DFT results

crystal & symmetry & method & bulk modulus K [GPa] \\
\hline
Au5 In1 P1 & P4/mmm, #123 & PBEsol & 132 \\